Calculated properties

formula, system, theory, remark, harmonic vibrational frequency (intensity-weighted average) [1/cm], harmonic frequency with H replaced by D [1/cm]
α-cristobalite SiO2(101) slab bearing 4.9 single silanols (≡Si-OH) per square nanometer of surface, "band of the rock of CH3 bonded to Si (mixed with the antisymmetric Si-C stretch of CH3 bonded to Si; the 2nd highest in wavenumber of 3 such; 2 modes per cell) at the reacting site before the step O-SiMe3* + AlCl3 → O-AlCl2* + SiMe3Cl (earlier: SiMe3(NMe2) binds at O-H and loses NMe2 as HNMe2), 1.6 nm² surface cell", r2SCAN+rVV10, such values missed their lab check in r2SCAN+rVV10, 763, 621